First-principles data

gaseous Y(SiH3)2 (name: bis(silyl)yttrium) was studied in ωB97M-V//ωB97X-D3(BJ) (remark: not checked against measurements; a ground state's spin is unsure), where its AIE equals 6.21 eV. Within ωB97M-V//ωB97X-D3(BJ), gaseous CoCl(PMe3) (name: chloro(trimethylphosphine)cobalt) (remark: not checked against measurements) is found to have an AIE of 7.06 eV. gaseous ZrCl3(py) (name: trichloro(pyridine)zirconium) was studied in ωB97M-V//ωB97X-D3(BJ) (remark: not checked against measurements), where its AIE equals 5.74 eV. gaseous IrF3(NH2) (name: amidotrifluoroiridium) was studied in CCSD(T)//ωB97X-D3(BJ) (remark: not checked against measurements; a ground state's spin is unsure), where its AIE equals 10.28 eV. gaseous MoCp2Cl (name: chlorobis(cyclopentadienyl)molybdenum) was studied in ωB97M-V//ωB97X-D3(BJ) (remark: not checked against measurements; a ground state's spin is unsure), where its AIE equals 6.29 eV. Within ωB97M-V//ωB97X-D3(BJ), gaseous NbF5(CO) (name: carbonylpentafluoroniobium) (remark: not checked against measurements) is found to have an IE_ad (rearranged cation structure) of 11.85 eV, an EA (vertical) of 0.98 eV, an electron affinity (adiabatic) of 2.09 eV and an anion vertical detachment energy of 2.99 eV. Within B2GP-PLYP-D3(BJ)//ωB97X-D3(BJ), gaseous GeF3Br (name: bromotrifluorogermane) (remark: not checked against measurements) is found to have an AIE of 11.71 eV, an EA (vertical) of 0.41 eV, an electron affinity (adiabatic) of 1.79 eV and an anion vertical detachment energy of 3.63 eV. Within r²SCAN-D4//ωB97X-D3(BJ), gaseous GeHBr3 (name: tribromogermane) (remark: not checked against measurements) is found to have an AIE of 10.02 eV, an EA (vertical) of 0.65 eV, an electron affinity (adiabatic) of 1.88 eV and an anion vertical detachment energy of 3.18 eV. Within B2GP-PLYP-D3(BJ)//ωB97X-D3(BJ), gaseous Co(OAc)2 (name: bis(acetato)cobalt) (remark: not checked against measurements; an electronic state is unsure) is found to have an AIE of 8.86 eV. Within B2GP-PLYP-D3(BJ)//ωB97X-D3(BJ), gaseous NiF(dmap) (name: (1-dimethylamino-2-propoxo)fluoronickel) (remark: not checked against measurements; spin-contaminated) is found to have an AIE of 8.91 eV. gaseous LaI2 (name: lanthanum diiodide) was studied in ωB97M-V//ωB97X-D3(BJ) (remark: not checked against measurements), where its AIE equals 5.90 eV and its electron affinity (adiabatic) equals 1.61 eV. gaseous ZrMeCl (name: chloro(methyl)zirconium) was studied in B2GP-PLYP-D3(BJ)//ωB97X-D3(BJ) (remark: not checked against measurements; a ground state's spin is unsure), where its AIE equals 6.62 eV. gaseous BHF2 (name: difluoroborane) was studied in PBE0-D3(BJ)//ωB97X-D3(BJ) (remark: not checked against measurements; DFT may falsely share the charge between the ion's pieces), where its adiabatic ionization energy (the cation is much stretched) equals 12.75 eV. Within ωB97M-V//ωB97X-D3(BJ), gaseous HfCl2(OSiMe3) (name: dichloro(trimethylsiloxo)hafnium) (remark: not checked against measurements) is found to have an IE_ad (rearranged cation structure) of 6.46 eV. gaseous In(iBu) (name: isobutylindium) was studied in ωB97M-V//ωB97X-D3(BJ) (remark: not checked against measurements), where its AIE equals 6.82 eV. gaseous C5F12 (name: perfluoropentane) was studied in ωB97M-V//ωB97X-D3(BJ), where its AIE equals 11.82 eV. Within r²SCAN-D4//ωB97X-D3(BJ), gaseous AlF2Cl (name: chlorodifluoroaluminium) is found to have an AIE of 12.13 eV. gaseous WOCl4(AsH3) (name: (arsine)tetrachlorooxotungsten) was studied in PBE0-D3(BJ)//ωB97X-D3(BJ) (remark: not checked against measurements; DFT may falsely share the charge between the ion's pieces), where its IE_ad (cation made up of loosely associated fragments) equals 9.11 eV. gaseous CCl2Br (name: bromodichloromethyl radical) was studied in PBE0-D3(BJ)//ωB97X-D3(BJ), where its AIE equals 7.98 eV. gaseous SiHClI (name: chloroiodosilyl radical) was studied in CCSD(T)//ωB97X-D3(BJ), where its AIE equals 7.53 eV. Within ωB97M-V//ωB97X-D3(BJ), gaseous SnF3(AsH3) (name: (arsine)trifluorotin) (remark: not checked against measurements) is found to have an AIE of 7.75 eV. gaseous Co(CO)(SMe2) (name: carbonyl(dimethyl sulfide)cobalt) was studied in ωB97M-V//ωB97X-D3(BJ) (remark: not checked against measurements), where its AIE equals 5.63 eV. Within CCSD(T)//ωB97X-D3(BJ), gaseous GaHF2 (name: difluorohydridogallium) (remark: not checked against measurements) is found to have an IE_ad (rearranged cation structure) of 10.20 eV, an electron affinity (adiabatic) of 0.93 eV and an anion vertical detachment energy of 2.13 eV. Within r²SCAN-D4//ωB97X-D3(BJ), gaseous PH3 (name: phosphine) (remark: not checked against measurements) is found to have an AIE of 9.68 eV. gaseous Sn(O)Me2 (name: dimethyloxotin) was studied in PBE0-D3(BJ)//ωB97X-D3(BJ) (remark: not checked against measurements; the ion is at best metastable), where its AIE equals 8.05 eV. Within r²SCAN-D4//ωB97X-D3(BJ), gaseous SF5Cl (name: chloropentafluorosulfur) is found to have an AIE of 11.73 eV. Within B2GP-PLYP-D3(BJ)//ωB97X-D3(BJ), gaseous MgClBr (name: bromochloromagnesium) (remark: not checked against measurements) is found to have an AIE of 10.69 eV, an EA (vertical) of 0.49 eV, an electron affinity (adiabatic) of 1.10 eV and an anion vertical detachment energy of 1.87 eV. gaseous CrCp (name: (cyclopentadienyl)chromium) was studied in B2GP-PLYP-D3(BJ)//ωB97X-D3(BJ) (remark: this method's mean absolute error is over its lab check's limit), where its AIE equals 6.31 eV. gaseous Al(NEt2)3 (name: tris(diethylamido)aluminium) was studied in B2GP-PLYP-D3(BJ)//ωB97X-D3(BJ) (remark: not checked against measurements), where its AIE equals 7.10 eV. gaseous Rh(Me-amd)(CO) (name: carbonyl(N,N'-dimethylacetamidinato)rhodium) was studied in B2GP-PLYP-D3(BJ)//ωB97X-D3(BJ) (remark: not checked against measurements), where its AIE equals 6.96 eV, its EA (vertical) equals 0.76 eV and its electron affinity (adiabatic) equals 1.28 eV. gaseous SbCl2(NHMe) (name: dichloro(methylamido)antimony) was studied in ωB97M-V//ωB97X-D3(BJ) (remark: not checked against measurements; the ion is at best metastable), where its AIE equals 8.66 eV. Within ωB97M-V//ωB97X-D3(BJ), gaseous SiCl2I (name: dichloroiodosilyl radical) is found to have an AIE of 7.53 eV.